Formula	Space group	Functional	Computed band gap E_g [eV]
AgCsI2	Cmcm	HSE06	3.24
H2KN	P21/m	vdW-DF3-opt2	2.16